Computed values

GeSi5 in P3m1 (+2.25% biaxial strain in the (0001) plane) was studied in LDA (VWN), where its computed band gap equals 0.3 eV.
BiSbTe3 in R3m (at 2 GPa) was studied in GGA-PBEsol, where its change in cell volume equals -3.208 %.
Within revPBE, Sn₂CGe in P4̄m2 is found to have a volume per atom of 23 Å^3/atom.
Within MACE-MPA-0 (machine-learned potential), Nb₂Ti₃N₅ (niobium titanium nitride) in I4/mmm is found to have an E_form of -1.4 eV per atom.